DFT results

PBEsol gives LaScAgGa (F4̄3m, #216) a lowest Γ-point phonon frequency excluding acoustic modes (imaginary reported as negative) of 73.54 cm^-1.